| formula | symmetry | case | functional | result |
|---|---|---|---|---|
| tetragonal Ir8Ge | I4/mmm | +1% biaxial strain in the (110) plane | PET-OMat-S (machine-learned potential) | energy relative to the unstrained cell 2.291 meV/atom; mean in-plane stress, positive in tension 2.521 GPa |
| RuAl2 | I4/mmm | -1% uniaxial strain along [110] | WC | energy relative to the unstrained cell 1.344 meV/atom; uniaxial stress, positive in tension -3.106 GPa |
| hexagonal SrHOF | P63mc | +3% shear strain between [1-100] and [11-20] | PBEsol | energy relative to the unstrained cell 0.717 meV/atom; shear stress 0.581 GPa |
| MoN | P63/mmc | +3% shear strain between [0001] and [11-20] | MACE-MPA-0 (machine-learned potential) | energy relative to the unstrained cell 5.418 meV/atom; shear stress 5.790 GPa |
| orthorhombic MgCdZnHgTe4 | Pmm2 | +2% uniaxial strain along [010], other dimensions held | PET-MAD-S 1.6 (machine-learned potential) | energy relative to the unstrained cell 2.558 meV/atom; uniaxial stress, positive in tension 1.217 GPa |
| H6InGaN2F6 | Cm | +2% biaxial strain in the (001) plane, other dimensions held | PBEsol | energy relative to the unstrained cell 1.319 meV/atom; mean in-plane stress, positive in tension 1.737 GPa |
| trigonal CrVZrN3 | P3m1 | +1.5% biaxial strain in the (0001) plane, other dimensions held | LDA | energy relative to the unstrained cell 8.948 meV/atom; mean in-plane stress, positive in tension 9.867 GPa |
| alpha2-Ti3Al | - | +0.5% biaxial strain in the (11-20) plane | HSE06 | energy relative to the unstrained cell 0.632 meV/atom; mean in-plane stress, positive in tension 0.856 GPa |